Calculated properties

Crystal; Symmetry; System; Method; Remark; Result; experimental value
ordered Ga1.5Al0.5O3; R3; substitutional Zn impurity at the Ga site (site 1 of 3), 1 in 12; MACE-MPA-0 (machine-learned potential); -; substitution energy E_sub 2.27 eV; -
monoclinic Ga2S3; Cc; (010) surface, 6.3 Å film; PBE0@PBE; -; calculated energy band gap 3.78 eV; bulk Ga2S3 (Cc): band gap = 3.4 eV
β-gallium sesquiselenide(010) surface; Cc; 12.0 Å film; DFT (LDA); -; calculated lowest direct band-gap energy E_dir 1.152 eV; bulk Ga2Se3 (β, Cc): band gap = 1.98 eV (300 K, electrical)
indium monoarsenide(001) surface; Pa-3; 11.3 Å film; DFT-r2SCAN; -; ionization energy 5.01 eV; InAs (F-43m): ionisation energy = 5.31 eV (photothreshold)
nickelous oxide; Fm-3m; neutral Ni-site vacancy, 32-atom cell; DFT-PBEsol; -; "average outward relaxation of the first-neighbor shell around the defect 0.176 Å; largest host-atom relaxation distance 0.176 Å"; -
Pt2S2SeTe; Pm; neutral interstitial Te, 24-atom cell; PBE+D3(BJ); -; largest host-atom relaxation distance 2.777 Å; -
Pd2TeSe2S; -; freestanding sheet; DFT-HSE06; doubtful: the step to a band edge, which was taken from another method's bands, may not hold here; ionization energy 5.76 eV; -
Mo3Al(010) surface; Immm; 6.6 Å film; DFT (LDA); doubtful: it includes the strain energy of another functional's geometry; specific surface energy 2.79 J/m^2; -
SnSi2Ge3(100) surface; I-4m2; 8.1 Å film, hydrogen-capped; DFT-PBEsol; -; excess energy per unit surface area vs. the bulk and free H2 molecules 0.289 J/m^2; -
Fe3CoNi2(010) surface; C2/m; 5.4 Å film; DFT-PBEsol; -; "density of states within about 0.2 eV of the Fermi energy 1.132 states/eV per atom; spin polarization ratio near the Fermi energy -68.28 %; maximum local spin moment 2.982 μB"; -
NiAuSn2; P-3m1; (11-20) surface, 8.3 Å film; rSCAN; -; density of states within about 0.2 eV of the Fermi energy 0.684 states/eV per atom; -
Bi2SSe2; R-3m; freestanding sheet, 1 layer; PBE+D3; -; CBM depth below vacuum 5.22 eV; -